SnCr$_4$Se$_8$ (F$\bar{4}$3m), Sn$_\text{Cr}^{0}$, cell size N$_{atoms}$ = 26 | PBEsol | average outward breathing displacement of the defect's nearest neighbours 0.203 Å | greatest distance moved by any host atom 0.259 Å
SnCdPb$_2$Se$_4$ (P2/m), Se$_\text{Cd}^{0}$, cell size N$_{atoms}$ = 32 | r²SCAN | average outward breathing displacement of the defect's nearest neighbours 0.141 Å | greatest distance moved by any host atom 0.407 Å
NbTi$_4$CN$_4$ (I4/mmm), V$_\text{N}^{0}$ (next to 6 Ti), cell size N$_{atoms}$ = 50 | r²SCAN | average outward breathing displacement of the defect's nearest neighbours 0.097 Å | greatest distance moved by any host atom 0.110 Å
Pt$_4$Sr$_2$Si$_3$ (C2), Sr$_\text{Pt}^{0}$ (4-fold site), cell size N$_{atoms}$ = 36 | r²SCAN | average outward breathing displacement of the defect's nearest neighbours 0.309 Å
ZrHfCGe (P$\bar{6}$m2), Zr$_\text{Hf}^{0}$, cell size N$_{atoms}$ = 32 | r²SCAN | average outward breathing displacement of the defect's nearest neighbours 0.019 Å | greatest distance moved by any host atom 0.037 Å
β-CaB$_2$H$_8$ (P4$_2$/m), V$_\text{H}^{0}$ (site 3 of 3), cell size N$_{atoms}$ = 44 | PBEsol | average outward breathing displacement of the defect's nearest neighbours -0.060 Å | greatest distance moved by any host atom 1.055 Å
SnCuSb (P3m1), V$_\text{Sn}^{0}$, cell size N$_{atoms}$ = 27 | r²SCAN | average outward breathing displacement of the defect's nearest neighbours 0.004 Å | greatest distance moved by any host atom 0.176 Å
GaIn$_6$NAs$_6$ (Cm), In$_\text{As}^{0}$ (site 3 of 6), cell size N$_{atoms}$ = 42 | r²SCAN | average outward breathing displacement of the defect's nearest neighbours 0.131 Å | greatest distance moved by any host atom 0.268 Å
Co$_7$Ti (Fm$\bar{3}$m), V$_\text{Ti}^{0}$, cell size N$_{atoms}$ = 32 | r²SCAN (remark: doubtful) | average outward breathing displacement of the defect's nearest neighbours -0.084 Å | greatest distance moved by any host atom 0.084 Å
Mo$_{15}$Nb (Pm$\bar{3}$m), V$_\text{Mo}^{0}$ (site 2 of 4), cell size N$_{atoms}$ = 32 | r²SCAN | average outward breathing displacement of the defect's nearest neighbours -0.015 Å | greatest distance moved by any host atom 0.035 Å
ordered ZnS$_{0.375}$Se$_{0.625}$ (R3m), V$_\text{S}^{0}$ (site 1 of 3), cell size N$_{atoms}$ = 48 | HSE06 | average outward breathing displacement of the defect's nearest neighbours -0.186 Å | greatest distance moved by any host atom 0.618 Å
BiCaBa$_2$O$_6$ (R$\bar{3}$), V$_\text{Ba}^{0}$, cell size N$_{atoms}$ = 30 | r²SCAN | average outward breathing displacement of the defect's nearest neighbours 0.183 Å | greatest distance moved by any host atom 0.200 Å
TiHf$_3$Se$_4$Te$_4$ (P3m1), Hf$_\text{Te}^{0}$ (site 4 of 4), cell size N$_{atoms}$ = 36 | r²SCAN+D3(BJ) | average outward breathing displacement of the defect's nearest neighbours -0.200 Å | greatest distance moved by any host atom 0.285 Å
AlIn$_3$P$_3$As (R3m), P$_\text{As}^{0}$ (next to 3 Al and 1 In), cell size N$_{atoms}$ = 48 | r²SCAN | average outward breathing displacement of the defect's nearest neighbours -0.060 Å | greatest distance moved by any host atom 0.063 Å
RuHf$_2$Si$_2$ (C2/m), V$_\text{Hf}^{0}$ (16-fold site), cell size N$_{atoms}$ = 30 | r²SCAN | average outward breathing displacement of the defect's nearest neighbours -0.019 Å | greatest distance moved by any host atom 0.103 Å
C1b MnNiSb, V$_\text{Mn}^{0}$, cell size N$_{atoms}$ = 24 | r²SCAN | average outward breathing displacement of the defect's nearest neighbours 0.036 Å | greatest distance moved by any host atom 0.036 Å